Calculated properties

F₆KMg₂Tl in P4/mmm by r²SCAN -> electron effective mass 0.68 electron masses
GaSnMoO6 in P42nm by r2SCAN+U -> electron effective mass 2.30 electron masses
CsLaMnS₃ in Cmcm by r2SCAN+rVV10 -> electron effective mass 2.40 electron masses
RaEuBr4 in C2/c by r2SCAN+rVV10 -> electron effective mass 0.96 electron masses
RaGd2CoO5 in Immm by r2SCAN+U -> electron effective mass 0.86 electron masses
AlCdCl₆In in P312 by r2SCAN+rVV10 -> electron effective mass 0.67 electron masses
La₅O₁₃Si₃ in P6₃/m by r²SCAN -> electron effective mass 2.80 electron masses
Br₅ClRb₂Tc in I4mm by r2SCAN+rVV10 -> electron effective mass 2.00 electron masses